Calculated properties

Within r2SCAN+rVV10, a full inhibitor layer of phenylphosphonic acid (bound by PhPO3H2 → PC6H6O3* + ½ H2) on clean TiN(100) (1.78 nm² cell, 4.5 molecules per nm²) (remark: its electronic state is in doubt) is found to have an average length of the O–Ti bonds anchoring the molecules to the surface of 2.06 Å, a mean net Bader charge of the largest adsorbed fragment per molecule of -0.70 e and an inhibitor-induced change in the dipole moment of the cell, relative to the uninhibited surface, positive if its positive end points away from the surface of -0.08 e Å.